{"compound": "cobalt struvite (NH4CoPO4·6H2O)", "method": "r²SCAN+U+rVV10", "formation enthalpy [eV atom⁻¹]": -1.2}
{"compound": "MnSn2O6", "space_group": "P4_2/mnm", "method": "r2SCAN", "formation enthalpy [eV atom⁻¹]": -1.9}
{"compound": "V2Cr2C3", "space_group": "Cmcm", "method": "r2SCAN", "formation enthalpy [eV atom⁻¹]": -0.3}
{"compound": "Sc5SbS4", "space_group": "Immm", "method": "r2SCAN", "formation enthalpy [eV atom⁻¹]": -1.8}
{"compound": "CdZnTe2", "space_group": "I-42d", "method": "r²SCANh", "formation enthalpy [eV atom⁻¹]": -0.6}
{"compound": "La5Ag3", "space_group": "P4/mmm", "method": "r2SCAN", "formation enthalpy [eV atom⁻¹]": -0.2}
{"compound": "FeNi3Al2", "space_group": "P-3m1", "method": "r2SCAN", "formation enthalpy [eV atom⁻¹]": -0.5}
{"compound": "Sc4Cu2O", "space_group": "I4/mmm", "method": "r2SCAN", "formation enthalpy [eV atom⁻¹]": -1.0}